DFT results

compound & symmetry & system & measured & method & remark & result \\
\hline
A15 AuZr3 & - & r2SCAN structure & - & GGA-PBEsol & - & ρλ at constant λ 12.3 ×10⁻¹⁶ Ω m² \\
the aqueous cleavage of the Si-N bond of Si(OH)3-N(SiH3)2 (a cluster model of silicon nitride) by water (helped by H2PO4⁻) & - & 3 further explicit waters, etchant at 1 mol/L, associative path & - & B3LYP-D4/C-PCM & this method missed its lab check; ωB97M-V's Si-N barriers are far below those from measured etch rates & free energy rise between the two structures that determine the ωB97M-V barrier (25 °C) 77.0 kJ/mol \\
amorphous Al2O3 surface with an OH density of 7.2 nm⁻² & - & reaction MoCl5 → MoCl4* + Cl* at a full inhibitor layer of hexafluoroacetylacetone (enol) (bound by Hhfac + OH* → C5HO2F6* + H2O; 2.7 per nm²), less one molecule per cell,, 1.11 nm² cell, gas at 10 Pa & - & transition-state theory on optB88-vdW//r2SCAN+rVV10 & not checked against measurements; one patch of a glass that a learned potential made; the slab has a lower form; with estimated vibrations & base-10 logarithm of the unimolecular rate constant from the adsorbed state in s⁻¹ at 400 °C 7.1 \\
stack of MoSe2, WSe2 and WSe2 (bottom to top) in AbA BcB AbA stacking & - & sites lettered from the bottom, anions in capitals, strained to a common lattice & - & r2SCAN+rVV10 & not checked against measurements & E_VBM(Γ) − E_vac (top side) -5.111 eV; proportion of the valence-band-edge state localised in layer 1 from the bottom 14 %; proportion of the valence-band-edge state localised in layer 2 from the bottom 63 %; proportion of the valence-band-edge state localised in layer 3 from the bottom 23 %; vacuum-aligned CBM at K (top-side vacuum reference) -3.966 eV; layer 1 character of the conduction-band minimum (bottom layer = 1) 100 % \\
amorphous InGaZnO4 with 6.9 OH per nm² & - & N atom (bonded to 2 C and Zr, and to Ga of the surface; N-C 1.47 to 1.48 Å, N-Zr 2.26 Å, N-surface Ga 2.07 Å) of intact adsorbed ZrCp(NMe2)3, coverage 0.86 per nm² & - & PBEsol ΔSCF on r2SCAN+rVV10 geometries & its lab check passed, but had no case like this; one small patch, and a learned potential made the glass; the surface is metastable, as it has a lower form; at best metastable, as a reacted form is lower & N 1s binding energy (referenced to the vacuum level of the adsorbate-free surface, calibrated to one measured line) 403.87 eV \\
thermal atomic layer deposition of TiAl on the Al-terminated (110) surface of γ-TiAl with a Ti(C6H6)2/AlCl3/H2 pulse sequence & - & doses: 10 Pa for 2 s then 100 Pa for 10 s then 100 Pa for 10 s, with 5 s purges & - & a mean-field microkinetic model on rev-vdW-DF2 (worse than guessing on published processes) & this model missed its lab check; the model has no sink for the precursor's carbon, so any that stays limits growth; saturation is unsure, as dense layers rebuild the surface; etching, with solid C favoured; that may be false, as this functional puts deposition too far uphill; the amount may depend on the film's assumed reach & net Al GPC at 400 °C -7.5 atoms/nm²; net Ti GPC at 400 °C -7.5 atoms/nm² \\
a-C:H network whose H atomic fraction is 36% (represented by C96H54) & - & reaction C=C + H2O → C(OH)-CH of one molecule with one C=C bond, at one 1.37 Å bond picked for a low product, with the attacked C bonded to 1 H and 2 C, and the double bond's other C to 3 C at angles of 108° and 127° to the bond & - & PBE0-D3(BJ) on r2SCAN+rVV10 geometries & not checked against measurements; the glass is a bond-switching model & energy of the unreacted molecule adjacent to the bond vs. the isolated molecule and guest-free glass -0.32 eV \\
gas-phase reaction AlH3 + HF → AlH2F + H2 & - & - & - & CCSD(T)//PBE0-D3(BJ) & - & ΔH_298K for the reaction -177.4 kJ/mol \\
amorphous In-Ga-Zn-O (In:Ga:Zn = 1:2:1) & - & Zn atom (bonded to 4 O; 2.60 Å from the defect) at interstitial H (charge -1; as H on metal; nearest metals Zn at 1.7 Å, Ga at 1.9 Å, Zn at 2.6 Å, Ga at 2.9 Å and In at 3.0 Å) & - & r²SCAN & such values missed their lab check; a learned potential made the glass; usually not the lowest form at this charge; includes a lasting rearrangement of the glass & C_Q (e²qQ/h) of ⁶⁷Zn 22.2 MHz; asymmetry parameter η of the electric field gradient tensor 0.81 \\
adsorbate-free Mo(110) & - & surface Mo atom (bonded to H and 10 Mo; level with the adsorbate-free surface's top heavy atom; one of 3 alike) beside reacted trisilylamine (split into H7NSi3 (on Mo) and 2 × H (on Mo)), coverage 0.89 per nm² & - & r2SCAN+rVV10 & other products may be lower & bond distance R(Mo–H) 2.01 Å; min. Mo-Mo bond distance 2.64 Å; maximum Mo–Mo bond length 3.15 Å \\
reaction Al(CH3CH(CH2)CH3)3* → Al(CH3CH(CH2)CH3)2* + CH3CH(CH2)CH3* on Al-terminated Al3Ta(110) & - & - & - & harmonic transition-state theory on RPBE//rev-vdW-DF2 & the reactant is unbound in this method, so this means little & base-10 logarithm of the forward reaction rate constant in s⁻¹ at 200 °C 12.1; base-10 logarithm of the forward reaction rate constant in s⁻¹ at 300 °C 12.1; base-10 logarithm of the forward reaction rate constant in s⁻¹ at 400 °C 12.2 \\
Al6Ru & Cmcm & - & - & RPBE//rev-vdW-DF2 & has imaginary modes & enthalpy of formation at 298 K (harmonic approximation) -0.315 eV per atom \\
aqueous complex formation ([Ca(H2O)9]^2+ + HPO4^2- = [Ca(HPO4)(H2O)7] + 2 H2O) & - & ligand, in any protonation state: phosphate & - & PBE0-D3(BJ)/SMD//B3LYP-D4 with no outer waters & the same calculation in ωB97M-V/SMD missed its lab check; the method's mean absolute error on like measurements is 8.8 log units & log K for binding at 25 °C 13.3 \\
P-substituted SnO2 (P42/mnm, Sn-site dopant fraction x = 4.17%, N_P = 1.1×10²¹ cm⁻³) & - & periodic array of neutral dopants, at the undoped r2SCAN lattice, no spin-orbit coupling & - & LAK on r2SCAN geometries & not checked against measurements & band velocity at the Fermi surface normalized to the undoped band's (corrected for the dopant array's band folding) 1.01; unfolded-band spectral weight at k_F 95 %; P character of the band at the Fermi surface 2.8 %; wavefunction weight of the undoped band on the replaced atom at k_F 2.3 % \\
Br2 adsorbed on Si-terminated tetragonal MoSi2(112) & - & - & - & rev-vdW-DF2 & - & adsorption zero-point energy difference, adsorbed minus free state 0.01 eV; sum of net atomic Bader charges over the adsorbate -0.74 e; ΔΦ upon adsorption (1 adsorbate per 1.24 nm²) 1.29 eV; upper end of the adsorbate's harmonic vibrational spectrum 179 cm-1 \\
Li-doped tetragonal (P42/nmc) ZrO2 with Li on 6.25% of cation sites and compensating vacancies on 4.69% of O sites & - & stress-free, one quasi-random Zr30Li2O61 cell & - & HSE & not checked against measurements; the tetragonal cell is distorted, and is tetragonal only on average & shortest edge length of the pseudo-cubic unit cell 5.092 Å; second-longest pseudocubic lattice parameter 5.095 Å; maximum pseudocubic lattice parameter 5.146 Å \\
wurtzite AlN with Er on 16.7% of the cation sites & - & stress-free, one quasi-random Al40Er8N48 cell, single domain & - & r2SCAN+rVV10 & not checked against measurements & C11 324 GPa; C12 140 GPa; C13 120 GPa; C33 293 GPa; C44 99 GPa \\
gas-phase reaction Nb(NtBu)(OtBu)3 → Nb(NtBu)(OtBu)2 + OtBu & - & - & - & ωB97M(2)//PBE0-D3(BJ) & not checked against measurements & BDE at 298 K 462.0 kJ/mol \\
the gas-phase ion-pair formation e⁻ + AsCl2(NHMe) → AsCl2⁻ + NHMe⁺ (rearranged) + e⁻ & - & - & - & PBE0-D3(BJ)//ωB97X-D3(BJ) & not checked against measurements; a ground state's spin is unsure & E_th (thermochemical, 0 K) 7.12 eV \\
bare Al(111) & - & surface Al atom (bonded to 9 Al, and to Si of the adsorbate; 0.2 Å above the adsorbate-free surface's top heavy atom) beside intact adsorbed SiH2Cl2, coverage 0.91 per nm² & - & r2SCAN+rVV10 & partly dissociated, with a bond stretched by over 18%; at best metastable, as a reacted form is lower & min. Al-Al bond distance 2.81 Å; maximum Al–Al bond length 2.96 Å; r(Al_surf–Si_ads) 2.52 Å \\
c-Si & - & substitutional vanadium impurity, charge -1, spin 1, about Td symmetry & - & PBEsol on HSE06 geometries & - & spin population summed over all Si atoms 0.19 electrons; spin population summed over all V atoms 1.81 electrons \\
SiClCH2CHCH2 adsorbed on Si-terminated NiSi2(111) & - & - & - & rev-vdW-DF2 & - & d(C_ads–Si_surf), shortest 1.97 Å; nearest-neighbor distance from adsorbate Si to surface Si 2.41 Å; d(Si_ads–Ni_surf), shortest 2.45 Å; maximum C–C bond distance in the adsorbate 1.57 Å; C–Si bond length in the adsorbate 1.90 Å; Si–Cl bond length in the adsorbate 2.11 Å \\
methylated a-SiO2 representing SiOCH, with surface densities of 2.8 nm⁻² for Si-CH3 and 1.4 nm⁻² for OH & - & reaction O-[C3H9Si]* + Ta(NMe2)5 → O-Ta(NMe2)4* + [C3H9Si]NMe2 (Ta(NMe2)5 = pentakis(dimethylamido)tantalum) at a full inhibitor layer of (dimethylamino)trimethylsilane (bound by SiMe3(NMe2) + H* → SiC3H9* + C2H7N; 0.7 per nm²), 1.45 nm² cell, gas at 10 Pa & - & transition-state theory on r2SCAN+rVV10 & not checked against measurements; a higher saddle may lie on the way; from a constrained structure, not a true saddle; one patch of a glass that a learned potential made; the slab may have a lower form; with estimated vibrations & log10(A / s⁻¹) for the reaction from the adsorbed state at 250 °C 13.8; base-10 logarithm of the unimolecular rate constant from the adsorbed state in s⁻¹ at 250 °C -11.4 \\
amorphous In-Ga-Zn oxide (In:Ga:Zn = 2:1:2) & - & O atom (bonded to 1 In, 1 Ga and 2 Zn; to 1 Ga and 2 Zn without the defect; 2.54 Å from the defect) at interstitial H (charge -1; as H on metal; nearest metals Zn at 1.6 Å, Zn at 1.7 Å, Ga at 2.8 Å, Zn at 3.3 Å and Ga at 3.3 Å) & - & r²SCAN & not checked against measurements; a learned potential made the glass; usually not the lowest form at this charge; without the cell's charged background, about 0.2 eV higher per unit of positive charge; with the core hole its sign may differ & O 1s binding energy shift in the initial-state approximation, relative to the O mean in the pristine film -0.01 eV; initial-state O 1s core-level binding energy shift relative to the same atom in the defect-free structure 0.13 eV \\
(553) Cu surface & Fm-3m & unreconstructed, vicinal to (111) & Cu (fcc, Fm-3m): work function = 4.65 eV (polycrystal, photoelectric) & LDA on rescaled PBEsol geometries & not checked against measurements & work function φ 4.97 eV \\
electron-induced cleavage of a free GeH2(OH)2 molecule into neutral GeH2(OH), the OH⁺ fragment ion and 2 outgoing electrons & - & - & - & CCSD(T)//ωB97X-D3(BJ) & not checked against measurements & E_th (thermochemical, 0 K) 17.46 eV \\
m-HfO2 & - & C_i defect, net spin 0 μB at charge +4 and 1 μB at charge +3, in a metastable form at charge +3 & - & DD-r2SCAN & one charge is never the lowest (negative U); the host also self-traps holes; such values missed their lab check & vertical emission energy for radiative hole capture at charge state +3 3.68 eV \\
β-Si3N4(0001) with 6.0 NH2 and 6.0 NH per nm², then modified (added HCl: 2.7 per nm²) & - & recoil ejection of NH4 from the surface, kick along the outward normal to the group NH4 as a whole, which has no covalent bonds to the surface and whose N lies 1.01 Å below the highest atom, 1.50 nm² cell at 0 K, one trajectory after a recoil of 5.961 eV & - & r2SCAN molecular dynamics & - & net restoring force F acting on the recoiling NH4 at 6.75 fs 0.85 eV/Å; net restoring force F acting on the recoiling NH4 at 13.7 fs 1.21 eV/Å; net restoring force F acting on the recoiling NH4 at 20.83 fs 1.19 eV/Å; net restoring force F acting on the recoiling NH4 at 28.29 fs 0.99 eV/Å; net restoring force F acting on the recoiling NH4 at 35.23 fs 0.89 eV/Å \\
Co at the symmetric Σ9 (114)[1-10] tilt GB in W (bcc) & - & substituting for W, 1.17 solute atoms per nm² & - & LDA & the functionals differ on the solute's moment & Co solute magnetic moment 0.00 μ_B \\
CHCHCC on β-Mo2N(001) with both Mo and N atoms in the terminating layer & - & - & - & r2SCAN+rVV10//rev-vdW-DF2 & the same calculation in rev-vdW-DF2 missed its lab check & E_f (vs. CH4(g), H2(g)) 4.68 eV \\
gaseous HNC & - & name: hydrogen isocyanide & - & ωB97X-D3(BJ) & - & zero-point energy 0.431 eV \\
reaction Ni(CO)4* → Ni(CO)3* + CO* on Ni/Si-terminated NiSi(111) precovered with 2.6 H per nm² & - & 1.16 nm² cell & - & harmonic transition-state theory on rev-vdW-DF2 & this method missed its lab check on clean surfaces' barriers; an adsorbed state may be short-lived; only an estimate, as no saddle converged; may be too fast, as any rise to the separated fragments isn't counted & base-10 logarithm of the forward reaction rate constant in s⁻¹ at 200 °C 11.8; base-10 logarithm of the forward reaction rate constant in s⁻¹ at 300 °C 11.9; base-10 logarithm of the forward reaction rate constant in s⁻¹ at 400 °C 12.0 \\